Computed values

formula, symmetry, case, functional, remark, ionization energy [eV], experiment
AlN, -, "(001) film, about 8 Å thick, with Sc for the outermost Al", rSCAN, -, 2.53, -
ZnWO4, P2/c, "(001) surface, 9.8 Å film", DFT-PBE, -, 7.79, -
SnGe, F-43m, "(110) surface, 6.5 Å film, hydrogen-capped", DFT-PBEsol, -, 4.59, -
Sn3SSe5, -, 2D sheet, DFT-HSE06, doubtful, 6.53, -
6H-ZnS, -, "(10-10) surface plane, 11.1 Å film", PBE0@PBE, -, 6.30, ZnS (phase not stated): ionisation energy 7.5 eV
orthorhombic BN, Fmm2, "2D sheet, 5 layers", DFT (LDA), -, 6.16, -
TiS3, -, 2D sheet, DFT-PBEsol, -, 5.39, -
ZnSe, -, "(110) film, about 8 Å thick", revPBE, -, 5.59, -
Ga3Al3As2PSb3, P31m, "(10-10) surface, 18.8 Å film", PBE+D3, -, 4.43, -
monoclinic ordered WSe1.5S0.5, Cm, "2D sheet, 2 layers", DFT (LDA), doubtful, 4.95, -
chalcopyrite MgSnAs2, I-42d, "(110) surface plane, 4.3 Å film", DFT-PBE, -, 5.41, -
tetragonal ordered Ga0.5Al0.5N, P4/mmm, "(110) surface plane, 8.3 Å film", PBE+D3(BJ), -, 4.32, -